With r2SCAN+U shifted to the HSE06 gap, we obtain for MnCoB2O5 (P-1, no. 2) a refractive index n (λ → ∞) of 1.75, a high-frequency dielectric constant ε∞ of 3.07, an index of refraction n for 589 nm light of 1.77, a Δn (long-wavelength limit) of 0.084, a birefringence at 589 nm of 0.089 and an Abbe number (νd) of 52. Calculations on UK2Br4F2 (C2/m, no. 12) with r2SCAN+U yield a nearest-neighbour U–F distance of 2.08 Å, a nearest-neighbour U–Br distance of 2.85 Å and a nearest-neighbour K–F distance of 2.91 Å. With r²SCAN, we obtain for NbZrSr2O6 (P4/mmm, no. 123) a Drude plasma energy ħΩ_p of 2.68 eV, a root-mean-square Fermi velocity of 5.36 ×10⁵ m/s, a resistivity–mean free path product (ρλ) of 37.6 ×10⁻¹⁶ Ω m², a smallest principal plasma frequency of 0.29 eV, a maximum plasma frequency of 3.27 eV and a ρλ along the most favorable axis of 25.2 ×10⁻¹⁶ Ω m². With r²SCAN, we obtain for CuRu2Nb (P4/mmm, no. 123) a mean atomic volume of 14.0 Å^3/atom. Calculations on Au2Ag3La3 (P-62m, no. 189) with r²SCAN yield an electron occupation of the 5d subshell per lanthanum atom of 2.3, an occupied La 5d band center relative to the Fermi level of -2.33 eV, an electron occupation of the 4f subshell per lanthanum atom of 0.2, an occupied La 4f band center relative to the Fermi level of -2.33 eV, an electron occupation of the 4d subshell per silver atom of 9.8 and an occupied Ag 4d band center relative to the Fermi level of -5.03 eV. Calculations on C12H12CdN12 (P-1, no. 2) with r2SCAN+rVV10 yield an electron occupation of the 4d subshell per cadmium atom of 10, a band center ε_4d − E_VBM of occupied Cd states of -6.26 eV, an electron occupation of the 2p subshell per carbon atom of 2.6, a band center ε_2p − E_VBM of occupied C states of -4.87 eV, an electron occupation of the 2p subshell per nitrogen atom of 3.6 and a band center ε_2p − E_VBM of occupied N states of -3.82 eV. Calculations on Sn2Rh2Mg (P4/mbm, no. 127) with r²SCAN yield an interband part of Im ε(ω) at a photon energy of 3 eV of 10 and an interband part of Im ε(ω) at a photon energy of 5 eV of 13. With r²SCAN, we obtain for Mg6Si2N (Fm-3m) a principal component of the electric field gradient at the magnesium site of -2.24 ×10²¹ V/m², a η of the EFG at Mg of 0.00, a modulus of the magnesium nuclear quadrupole coupling e²Qq/h of 10.8 MHz, a highest Mg NQR frequency of 3.23 MHz, a principal component of the electric field gradient at the silicon site of 0.00 ×10²¹ V/m² and a principal component of the electric field gradient at the nitrogen site of 0.00 ×10²¹ V/m². With r²SCAN, we obtain for ordered ZrGe0.75Si0.25 (Pm, no. 6) a CIE 1976 lightness of 74, an a* (CIELAB colour) of 2, a b* value of 3 and a chroma C* of 4. Calculations on Rh4Sc3Ca (R-3m, no. 166) with r²SCAN yield an interband part of Im ε(ω) at a photon energy of 0.5 eV of 43, an interband part of Im ε(ω) at a photon energy of 0.75 eV of 40, an interband part of Im ε(ω) at a photon energy of 1 eV of 39, an interband part of Im ε(ω) at a photon energy of 1.25 eV of 26, an interband part of Im ε(ω) at a photon energy of 1.5 eV of 15 and an interband part of Im ε(ω) at a photon energy of 2 eV of 11. Calculations on Sc2CeRb2S6 (C2/m, no. 12) with r2SCAN+rVV10 yield a formation enthalpy of -2.03 eV atom⁻¹. With r²SCAN, we obtain for CuPtCa2N (P4/mmm, no. 123) an interband part of Im ε(ω) at a photon energy of 0.5 eV of 15, an interband part of Im ε(ω) at a photon energy of 0.75 eV of 12, an interband part of Im ε(ω) at a photon energy of 1 eV of 11, an interband part of Im ε(ω) at a photon energy of 1.25 eV of 13, an interband part of Im ε(ω) at a photon energy of 1.5 eV of 13 and an interband part of Im ε(ω) at a photon energy of 2 eV of 20. With r2SCAN+rVV10, we obtain for As8Se3 (R-3m) an electron occupation of the 4s subshell per arsenic atom of 1.8, an occupied As 4s band center relative to the Fermi level of -11.27 eV, an electron occupation of the 4p subshell per arsenic atom of 3.1, an occupied As 4p band center relative to the Fermi level of -4.52 eV, an electron occupation of the 4p subshell per selenium atom of 4.3 and an occupied Se 4p band center relative to the Fermi level of -3.92 eV. Calculations on GdCu2In (Fm-3m) with r²SCAN yield an average QTAIM atomic volume of Gd of 16.9 Å³, an average QTAIM atomic volume of Cu of 17.2 Å³ and an average QTAIM atomic volume of In of 21.6 Å³. With r²SCAN, we obtain for SnNi12B5 (Immm, no. 71) a worst-axis ρ0λ of 18.6 ×10⁻¹⁶ Ω m². With r²SCAN, we obtain for Mg3CoRh2Sn3 (P-62m) a Drude plasma energy ħΩ_p of 3.95 eV, a root-mean-square Fermi velocity of 4.86 ×10⁵ m/s, a resistivity–mean free path product (ρλ) of 17.6 ×10⁻¹⁶ Ω m², a smallest principal plasma frequency of 3.88 eV, a maximum plasma frequency of 4.07 eV and a ρλ along the most favorable axis of 15.8 ×10⁻¹⁶ Ω m². With r2SCAN+rVV10, we obtain for Bi4AgRhLa2 (P-4m2, no. 115) a calculated band gap of 0.00 eV. With r²SCAN, we obtain for Al2CuO4 (Cm, no. 8) a calculated band gap of 0.00 eV. Calculations on OsHfP (P-62m, no. 189) with r²SCAN yield a worst-axis ρ0λ of 30.8 ×10⁻¹⁶ Ω m². With r²SCAN, we obtain for Ta3O2 (Aem2, no. 39) an elastic shear modulus of 97.8 GPa, an E-modulus of 253 GPa, a Poisson coefficient of 0.29, a ρ of 13.4 g cm⁻³, an inverse volume compressibility of 203 GPa and an elastic anisotropy index Aᵁ of 0.37. With GW (G₀W₀@r2SCAN), we obtain for MgZn2Se3 (Cc) a calculated band gap of 3.26 eV. With r2SCAN+rVV10, we obtain for Li3TeSe3Cl (R3m, no. 160) a formation enthalpy of -1.04 eV atom⁻¹. Calculations on Zn3Rh2Li (Cmmm, no. 65) with r²SCAN yield a Drude plasma energy ħΩ_p of 4.78 eV, a root-mean-square Fermi velocity of 6.85 ×10⁵ m/s, a resistivity–mean free path product (ρλ) of 15.6 ×10⁻¹⁶ Ω m², a smallest principal plasma frequency of 4.38 eV, a maximum plasma frequency of 5.43 eV and a ρλ along the most favorable axis of 13.2 ×10⁻¹⁶ Ω m². Calculations on CrMnRbSe3 (P21/m, no. 11) with r²SCAN yield a site-averaged Mn spin moment (incl. induced contributions) of 4.64 Bohr magnetons and a site-averaged Cr spin moment (incl. induced contributions) of 2.9 Bohr magnetons. Calculations on Hf3O3N2 (Cm, no. 8) with r²SCAN yield a K0 of 199 GPa. Calculations on SnIn4Mg15 (P4/mmm, no. 123) with r²SCAN yield a Fermi-level DOS including spin-orbit effects of 0.38 per eV per atom. With HSE, we obtain for PuPd2O6 (P-31m, no. 162) a calculated smallest valence-to-conduction band separation at the same k-point of 2.84 eV. With r²SCAN, we obtain for YGeF7 (P21) an electron effective mass of 0.84 m_e. With r²SCAN, we obtain for ZnAuIr (P4/nmm, no. 129) a CIE 1976 lightness of 83, an a* (CIELAB colour) of 0.00, a b* value of 4 and a chroma C* of 4. With r2SCAN+rVV10, we obtain for AuAsTe2 (P4/mmm) a CIE 1976 lightness of 91, an a* (CIELAB colour) of -2, a b* value of 2 and a chroma C* of 3. With r²SCAN, we obtain for ZnPtHfSc (F-43m, no. 216) a mean atomic volume of 18.0 Å^3/atom. Calculations on PtSrN (P4/mmm, no. 123) with r²SCAN (remark: metallic, and in good metals electrons carry most of the heat) yield a bulk modulus divided by modulus of rigidity of 2.00, a speed of sound (longitudinal) of 4.40 km/s, a transverse sound velocity of 2.41 km/s, a mean sound velocity vm of 2.69 km/s, a TD of 300 K and a minimal lattice thermal conductivity (k_min) of 0.72 W m-1 K-1.